A recoiling Si atom in Si (Fd-3m) (bonded to 4 Si, 144-atom cell at 0 K) was studied in r²SCAN molecular dynamics (remark: not checked against measurements; may be too low, as the damage wasn't relaxed), where its lowest threshold displacement energy (for any lasting damage, of 34 directions tried) equals 10.4 eV and its lowest threshold displacement energy (for a Frenkel pair, not necessarily of the struck atom, of 34 directions tried) equals 10.4 eV.